DFT results

Cu4In3GaO8 (P2/m, monoclinic), N_O (site 3 of 4), 1 in 16 / DFT (r2SCAN) / net spin magnetization integrated over the cell 1 Bohr magnetons / maximum local spin moment 0.180 Bohr magnetons
HgC4N2H4Br2 (C2/m, monoclinic), neutral V_H, 26-atom cell / PBEsol+SOC / net spin magnetization integrated over the cell 0.999 Bohr magnetons / maximum local spin moment 0.387 Bohr magnetons / largest single-atom μ_orb (magnitude) 0.001 Bohr magnetons
inverse spinel dimagnesium titanate (Imma, orthorhombic), neutral V_Mg (4-fold site), 28-atom cell / DFT-PBEsol / net spin magnetization integrated over the cell 2 Bohr magnetons / maximum local spin moment 0.422 Bohr magnetons
Y3MnAlS7 (P63, hexagonal), Bi_S (site 3 of 3), 1 in 14 / DFT (r2SCAN) (remark: not the ground state) / net spin magnetization integrated over the cell 9 Bohr magnetons / maximum local spin moment 4.221 Bohr magnetons
rhombohedral perovskite lanthanum gallium oxide, W_La, 1 in 6 / mTASK / net spin magnetization integrated over the cell 3 Bohr magnetons / maximum local spin moment 2.423 Bohr magnetons
O1-nickel(IV) oxide, Cd_Ni, 16.7% Cd / r²SCAN+D3(BJ) / net spin magnetization integrated over the cell 2 Bohr magnetons / maximum local spin moment 0.280 Bohr magnetons
CaBiO3 (R3, rhombohedral), Na_Ca (site 2 of 2), 25% Na / DD-RSH-CAM (remark: doubtful) / net spin magnetization integrated over the cell 0.500 Bohr magnetons / maximum local spin moment 0.106 Bohr magnetons
LaBi2O4I (P4/mmm, tetragonal), Pb_Bi, 1 in 8 / optB88-vdW (remark: doubtful) / net spin magnetization integrated over the cell 0.183 Bohr magnetons / maximum local spin moment 0.017 Bohr magnetons